Within r2SCAN on r2SCAN+rVV10 geometries, a free-standing (010) film of 5 cation layers cut from monoclinic (P21/c) Hf0.5Zr0.5O2 (Hf and Zr in alternate planes, bare) (remark: not checked against measurements) is found to have a surface energy σ (mean of both faces) of 1.47 J m⁻², an energy above the bulk monoclinic (P21/c) polymorph of 488.8 meV per cation and a magnitude of the vacuum-level offset between the two faces of 0.01 eV. Within LDA on r2SCAN+rVV10 geometries, a free-standing (100) film of 6 cation layers cut from cubic (fluorite, Fm-3m) CeO2 (at -2% biaxial strain, bare) (remark: not checked against measurements) is found to have a surface energy σ (mean of both faces, relative to the equally strained crystal) of 1.93 J m⁻², an energy relative to the bulk cubic (fluorite, Fm-3m) phase without strain of 561.6 meV per cation, an energy of the equally strained crystal that it was cut from relative to the bulk cubic (fluorite, Fm-3m) phase without strain of -5.9 meV per cation and a magnitude of the vacuum-level offset between the two faces of 0.00 eV. Within PBEsol on r2SCAN+rVV10 geometries, a Pca2_1 HfO$_2$ (010) slab in vacuum (6 cation layers) (polar direction c, strained -3% along both in-plane directions, no surface passivation) (remark: not checked against measurements; it may have no barrier to the lower form; only metastable) is found to have a surface energy σ (mean of both faces, relative to the equally strained crystal) of 1.99 J m⁻², an energy above the unstrained bulk P21/c phase of 652.6 meV per cation and a magnitude of the vacuum-level offset between the two faces of 0.00 eV. Within PBEsol on r2SCAN+rVV10 geometries, a free-standing ZrO$_2$ slab (parent phase: antipolar orthorhombic Pbca, orientation: (010), cation layers: 6) (indexing cell 10.1 Å × 5.3 Å × 5.1 Å, HF uptake of 2 per 51 Å² per side) (remark: not checked against measurements) is found to have a surface energy σ (mean of both faces, relative to the crystal and free HF at 0 K) of 0.11 J m⁻², an excess energy over the bulk monoclinic (P21/c) polymorph and free HF molecules at 0 K of 70.3 meV per cation and an energy of the parent bulk crystal relative to the bulk monoclinic (P21/c) phase of 41.0 meV per cation. an unsupported slab model of β-Ga$_2$O$_3$(100) built from 6 cation layers of the C2/m crystal (indexed using lattice parameters 12.2, 3.0 and 5.8 Å, 2×1 simulation cell, 5 H$_2$O per 35 Å² added to each of the two surfaces) was studied in LDA on r2SCAN+rVV10 geometries (remark: the same calculation in r2SCAN+rVV10 missed its lab check), where its surface energy σ (mean of both faces, relative to the crystal and free H2O at 0 K) equals -1.68 J m⁻² and its ΔE$_{ads}$ per H$_2$O vs. the bare slab (exothermic if negative) equals -1.081 eV. Within r2SCAN+rVV10, a suspended 8-cation-layer-thick TiO$_2$ membrane cut parallel to the (100) plane of anatase (I41/amd) (2×1 supercell, 4 NH$_3$ adsorbed on each surface per 72 Å² cell) (remark: not checked against measurements) is found to have a surface energy σ (mean of both faces, relative to the crystal and free NH3 at 0 K) of 0.18 J m⁻². a Co(30$\bar{3}$2) slab in P6$_3$/mmc (miscut from (10$\bar{1}$1), no reconstruction, short first interlayer spacing on the terrace, second-lowest-energy step-edge termination (PBEsol), minimum coordination number 6 at Co) was studied in RPBE on rescaled PBEsol geometries (remark: not checked against measurements), where its surface energy σ equals 2.31 J m⁻². Experimentally, Co (Fm-3m) has a mean surface energy of 2.282 J/m² (high temperature, near melting point).